| crystal | system | theory | remark | shortest adsorbate–surface Nb–Al distance [angstrom] |
|---|---|---|---|---|
| NbCl₅ on unpassivated RuAl(110) | adsorbed as the whole molecule, 1.00 per square nanometre | vdW-DF2 | at best metastable, as a reacted form is lower in r2SCAN+rVV10 | 2.74 |